DFT results

According to r2SCAN+D3(BJ), POFCl₂ in P2₁/c, monoclinic has a theoretical smallest direct gap of 5.983 eV.